DFT results

formula & case & theory & remark & result \\
\hline
elementary step CNC(CH3)NC* + * → CH3CNC* + CN* on Ru(10-15) & - & RPBE//rev-vdW-DF2 & - & forward barrier E$_{a}$,fwd, referenced to the adsorbed reactant 0.59 eV \\
gaseous BCl3(PH3) & name: trichloro(phosphine)boron & binary-encounter-Bethe (BEB) theory on Hartree-Fock orbitals with an ωB97M-V threshold & not checked against measurements & k$_{iz}$ (Maxwellian, T$_{e}$ = 2 eV) 2.9e-16 m³/s; k$_{iz}$ (Maxwellian, T$_{e}$ = 3 eV) 2.8e-15 m³/s; k$_{iz}$ (Maxwellian, T$_{e}$ = 5 eV) 2e-14 m³/s; k$_{iz}$ (Maxwellian, T$_{e}$ = 10 eV) 1.1e-13 m³/s \\
am-InGaZnO$_{4}$ & O atom (bonded to 2 In and 1 Ga at 1.79 to 2.18 Å), quenched sample no. 7, free of defects & r2SCAN & such values missed their lab check; a learned potential made the glass & oxygen-17 quadrupolar coupling C_Q 3.60 MHz; quadrupolar asymmetry 0.61 \\
ZrO$_{2}$:Gd,Ti (antipolar Pbca, Gd = 12.5% of cations, Ti = 6.25% of cations, compensating V_O = 3.12% of O sites) & no applied stress, one SQS realization with cell contents Zr$_{26}$Gd$_{4}$Ti$_{2}$O$_{62}$ & r2SCAN & not checked against measurements; the polar phase is strongly distorted & energy referenced to the polar Pca21 structure 1.6 meV per formula unit \\
amorphous HfO2 on amorphous Al2O3 & O atom (bonded to 4 Hf at 2.11 to 2.59 Å; 4.5 Å from the defect's centre; 3.4 Å into the amorphous HfO2 from the interface) at an O vacancy (charge +1; spin moment 1 μB; 4.1 Å into the amorphous HfO2 from the interface) in a stack & HSE06 & one small model of the interface; includes a wider rearrangement of the stack & q$_{IAO}$(O) in the ground state -0.80 e \\
clean molybdenum (110) surface & reaction Hf(NMe2)4 → C8H23HfN4* + H* (by C-H scission; Hf(NMe2)4 = tetrakis(dimethylamido)hafnium) at a full inhibitor layer of butanal (bound by butanal → C4H7O* + ½ H2; 5.9 per nm²), 1.54 nm² surface unit cell & optB88-vdW//r2SCAN+rVV10 & not checked against measurements; a product has no bond to the surface, and might desorb & reaction energy from the separated reactants to the adsorbed products 0.38 eV \\
a free-standing (101) film of 8 cation layers cut from polar orthorhombic (Pca21) Hf0.5Zr0.5O2 & polar axis c, Hf and Zr in alternate planes, with 1 × (OH⁻ added on the positive face and H⁺ added on the negative face) per 37 Å² cell & PBEsol on r2SCAN+rVV10 geometries & not checked against measurements; sensitive to the arrangement of H & ΔE$_{vac}$ (P+ surface minus P− surface) 0.11 eV \\
Si & Hf$_{\mathrm{i}}$, charge +2, spin 1, about C3v symmetry, nucleus: Si with 4 Si at 2.35 to 2.36 Å, 4.53 Å from the atom with the most spin, mean of 6 alike & HSE06 & the ground state is unsure; the isotropic part lacks core polarization & weakest principal silicon-29 hyperfine coupling -8.59 MHz; ²⁹Si hyperfine parameter A$_{2}$ (principal values ordered by magnitude) -8.63 MHz; silicon-29 hyperfine interaction along the principal axis of strongest coupling -9.36 MHz \\
96° (1 1 $\bar{3}$)/($\bar{1}$ 2 0) asymmetric grain boundary in C54-TiSi$_{2}$ & lattice parameters ordered a < b < c & r2SCAN + Landauer transport & this method missed its lab check on pure metals' clean boundaries; a lower structure may exist & resistance–area product (RA) 2.33 fΩ m²; electron reflection coefficient R (mean), (1 1 $\bar{3}$) side incidence 57.6 %; electron reflection coefficient R (mean), ($\bar{1}$ 2 0) side incidence 60.4 %; ballistic Landauer conductance per unit area 0.2534 ×10¹⁵ S/m² \\
an In vacancy with added 2 H near the interface of amorphous Al2O3 on amorphous In3GaZn2O8 & 2.3 Å into the amorphous In3GaZn2O8 from interface 1 & HSE06 & one site in one model & spin-only total magnetic moment of the supercell, charge state +2 1 μ_B; maximum on-site spin moment from Hirshfeld partitioning, on O, charge state +2 0.46 μ_B \\
gas-phase reaction GeCl(NH2)3 → GeCl(NH2)2 + NH2 & - & a collision-limit estimate on ωB97M(2)//PBE0-D3(BJ) & not checked against measurements & log₁₀ of the upper-bound high-pressure-limit rate coefficient in s⁻¹ at 200 °C -21.9; log₁₀ of the upper-bound high-pressure-limit rate coefficient in s⁻¹ at 300 °C -14.8; log₁₀ of the upper-bound high-pressure-limit rate coefficient in s⁻¹ at 400 °C -9.8 \\
gas-phase decomposition of the Mo(NH$_{2}$)$_{2}$⁻ anion to NH$_{2}$⁻ and neutral Mo(NH$_{2}$) & - & ωB97M-V//ωB97X-D3(BJ) & not checked against measurements; a structure keeps a stray imaginary mode & E$_{diss}$ at 0 K 3.47 eV \\